a mean-field microkinetic model on optB88-vdW//rev-vdW-DF2 (worse than guessing on published processes) predicts that the thermal ALD cycle Ir(CH$_2$CHCH$_2$)$_3$ / purge / CH$_3$CH$_2$OH / purge for Ir on Ir(111) (doses: 10 Pa for 2 s then 100 Pa for 10 s, with 5 s purges) (remark: this model missed its lab check; the precursor already loosens a ligand as it lands; the model has no sink for the precursor's carbon, so any that stays limits growth; unlimited, CVD-like growth from an endless supply of gas, with solid C favoured) has a net Ir growth per cycle (400 °C) of 1.0 atoms/nm². a mean-field microkinetic model on optB88-vdW//rev-vdW-DF2 (worse than guessing on published processes) gives thermal ALD of IrSi on Si-terminated IrSi(011) (axes b < a < c) from IrCl3, then Si2Cl6, then H2 (doses: 10 Pa for 2 s then 100 Pa for 10 s then 100 Pa for 10 s, with 5 s purges) (remark: this model missed its lab check; growth from the precursor alone may be false; some by-products' volatility is assumed; saturation is unsure, as dense layers rebuild the surface; self-limited growth, off the film's composition) a net Ir growth per cycle (100 °C) of 2.3 atoms/nm², a net Si growth per cycle (100 °C) of 0.00 atoms/nm², a net Ir growth per cycle (200 °C) of 3.5 atoms/nm² and a net Si growth per cycle (200 °C) of 0.085 atoms/nm².